With DFT (r2SCAN), we obtain for Ti3ZnN (space group Cmcm) an elongation of the Wulff shape of 1.04, a Wulff shape flatness of 1.17, a percentage of total facet area from the dominant form in the equilibrium morphology of 29.5 %, an area-weighted mean surface energy from the Wulff construction of 2.17 J m⁻², a 5 nm particle formation energy of -0.772 eV per atom and a sphericity of the Wulff shape of 0.94. With DFT (r2SCAN), we obtain for Nd2AlGe6 (space group C2/m) an incompressibility of 79 GPa. With r2SCAN0, we obtain for BaHf7IrO16 (space group P1) a cell volume per atom of 13 Å3/atom. With DFT (r2SCAN), we obtain for LiBSe2 (space group I-42d) a crystallographic density Dx of 4.10 g/cm³, an energy above the convex hull of competing phases of 10 meV/atom and an E_coh of 3.87 eV per atom. Calculations on CaGeN (space group P4/nmm) with hybrid DFT (HSE06) yield a cell volume per atom of 16 Å3/atom. With DFT (PBEsol), we obtain for HfZr2N3 (space group P-3m1) a total magnetic moment per atom of 0.0 μB/atom. With DFT (r2SCAN), we obtain for Li2BeSiO4 (space group Pc) a crystallographic density Dx of 2.72 g/cm³, an energy above the convex hull of competing phases of -36 meV/atom and an E_coh of 5.70 eV per atom. Experiment gives it a density of 2.69 g/cm³ (liberite). Calculations on Tl2HfTe3 (space group P21/m) with DFT (r2SCAN) yield a formation energy from the elements of -0.7 eV per atom.